Simulation summary

BaPu(BO3)2 [R-3] | r2SCAN meta-GGA | CBM effective mass: 3.80 m₀
SrPt2Ga2 [I4/mmm] | r2SCAN meta-GGA | imaginary part of the interband dielectric function at 3 eV: 6.4 | imaginary part of the interband dielectric function at 5 eV: 5.3
YNi2RuB [P4/mmm] | r2SCAN meta-GGA | size of the B NMR quadrupolar coupling CQ: 0.252 MHz | highest nuclear quadrupole resonance frequency of boron: 0.126 MHz
PdSiTe3 [C2/m] | r2SCAN+rVV10 | CBM effective mass: 0.35 m₀
CrP4O12 [C2/c] | r2SCAN+U | effective electron mass at 5° to the c direction: 6.7 m₀ | me* along b: 34 m₀
SrCmAtO6 [P-31c] | r2SCAN shifted to the HSE06 gap | calculated blueshift of the absorption onset from the bandgap: 0.23 eV | photon energy hν at the 10 per micron onset of direct absorption: 2.68 eV | direct contribution to the absorption coefficient at 589 nm: 0.93 per μm | ideal solar cell efficiency η (thickness L = 0.5 μm, direct absorption): 17.8 %
C15H18O3S2 [Cc] | r2SCAN+rVV10 | mh* along b: 2.1 m₀ | a-axis hole effective mass: 7.3 m₀
TlHgIrCl6 [P312] | r2SCAN+rVV10 | main component Vzz of the EFG tensor at Tl: -5.46 ×10²¹ V/m² | ηQ(Tl): 0.00 | main component Vzz of the EFG tensor at Cl: 16.9 ×10²¹ V/m² | ηQ(Cl): 0.90 | size of the Cl NMR quadrupolar coupling CQ: 33.5 MHz | highest nuclear quadrupole resonance frequency of chlorine: 18.9 MHz
TaAg2Au8 [Immm] | r2SCAN meta-GGA | ρλ along the worst axis: 27.7 ×10⁻¹⁶ Ω m²
La3InSn4 [Fmm2] | r2SCAN meta-GGA | DOS at EF: 0.17 per eV per atom
Mg14MnBi [Amm2] | r2SCAN meta-GGA | total DOS at the Fermi energy calculated with SOC: 0.37 per eV per atom
Pd3Bi2Sb2 [C2/m] | r2SCAN meta-GGA | size of the Sb NMR quadrupolar coupling CQ: 200 MHz | highest nuclear quadrupole resonance frequency of antimony: 53.5 MHz